{"compound": "YLa4Ca", "space_group": "P4/mmm, no. 123", "method": "r2SCAN+SOC", "average DOS within approximately ±0.2 eV of the Fermi level [states/eV per atom]": 1.321}
{"compound": "Mn6Co5Pt", "space_group": "Immm", "system": "(001) surface, 6.1 Å film", "method": "GGA-PBEsol", "average DOS within approximately ±0.2 eV of the Fermi level [states/eV per atom]": 1.226, "electron spin polarization in an energy window around E_F [%]": 19.51, "maximum site-projected spin moment [μB]": 3.432}
{"compound": "Ag4Pd5Pt(110) surface", "space_group": "P4/mmm, no. 123", "system": "slab thickness = 3.9 Å", "method": "HSE12s", "remark": "doubtful", "average DOS within approximately ±0.2 eV of the Fermi level [states/eV per atom]": 0.434}
{"compound": "V2S", "space_group": "P4/nmm, no. 129", "system": "2D sheet, 2-layer slab", "method": "r2SCAN+D3(BJ)", "average DOS within approximately ±0.2 eV of the Fermi level [states/eV per atom]": 0.701}
{"compound": "WRh2Cu", "space_group": "I4/mmm", "system": "(100) surface, 9.6 Å film", "method": "WC", "average DOS within approximately ±0.2 eV of the Fermi level [states/eV per atom]": 0.872}
{"compound": "SnSr2Sb2(100) surface", "space_group": "P4/mbm, no. 127", "system": "slab thickness = 12.3 Å", "method": "GGA-PBEsol", "remark": "doubtful", "average DOS within approximately ±0.2 eV of the Fermi level [states/eV per atom]": 0.265}
{"compound": "MoW4Nb(100) surface", "space_group": "Cmm2, no. 35", "system": "slab thickness = 9.5 Å", "method": "EV93", "average DOS within approximately ±0.2 eV of the Fermi level [states/eV per atom]": 0.806}
{"compound": "Ga4CuNi2Y(11-20) surface", "space_group": "R-3m, no. 166", "system": "slab thickness = 4.1 Å", "method": "HSE06 hybrid DFT", "average DOS within approximately ±0.2 eV of the Fermi level [states/eV per atom]": 0.455}
{"compound": "Ga3Co4Ge(110) surface", "space_group": "P4/mmm, no. 123", "system": "slab thickness = 6.0 Å", "method": "HSE06 hybrid DFT", "average DOS within approximately ±0.2 eV of the Fermi level [states/eV per atom]": 0.190, "electron spin polarization in an energy window around E_F [%]": 2.90, "maximum site-projected spin moment [μB]": 1.795}
{"compound": "Zn4Ag(110) surface", "space_group": "Immm, no. 71", "system": "slab thickness = 9.2 Å", "method": "WC", "average DOS within approximately ±0.2 eV of the Fermi level [states/eV per atom]": 0.291}
{"compound": "FePt8", "system": "(100) film, about 8 Å thick ({110} on the underlying cubic axes), with Pd for the outermost Pt", "method": "r2SCAN meta-GGA", "average DOS within approximately ±0.2 eV of the Fermi level [states/eV per atom]": 0.923, "electron spin polarization in an energy window around E_F [%]": -22.83, "maximum site-projected spin moment [μB]": 3.515}
{"compound": "Ag2Al", "space_group": "P4/nmm", "system": "(100) surface, 7.1 Å film", "method": "HSE06 hybrid DFT", "remark": "doubtful", "average DOS within approximately ±0.2 eV of the Fermi level [states/eV per atom]": 0.331}
{"compound": "MgBa5(100) surface", "space_group": "C2/m, no. 12", "system": "slab thickness = 13.6 Å", "method": "r2SCAN meta-GGA", "average DOS within approximately ±0.2 eV of the Fermi level [states/eV per atom]": 1.611}
{"compound": "InAgLaMg(110) surface", "space_group": "F-43m, no. 216", "system": "slab thickness = 5.1 Å", "method": "HSE03+SOC", "average DOS within approximately ±0.2 eV of the Fermi level [states/eV per atom]": 0.930}
{"compound": "BaRuP", "space_group": "P4/nmm", "system": "(101) surface, 11.2 Å film", "method": "r2SCAN+SOC", "average DOS within approximately ±0.2 eV of the Fermi level [states/eV per atom]": 0.708}
{"compound": "PtCo2Rh(100) surface", "space_group": "I-4m2, no. 119", "system": "slab thickness = 7.4 Å", "method": "r2SCAN meta-GGA", "average DOS within approximately ±0.2 eV of the Fermi level [states/eV per atom]": 0.923, "electron spin polarization in an energy window around E_F [%]": -50.44, "maximum site-projected spin moment [μB]": 2.205}